DFT results

| Compound | Space group | Theory | Density [g/cm³] | Mean distance to the nearest neighbour [Å] | Lattice constant a [Å] | Lattice constant b [Å] | Lattice constant c [Å] | Mean distance from Ag to its 4 nearest neighbours [Å] |
|---|---|---|---|---|---|---|---|---|
| LiAgCdSiSe3Te | P1 | HSE | 4.889 | 2.440 | 5.900 | 5.908 | 7.294 | 2.693 |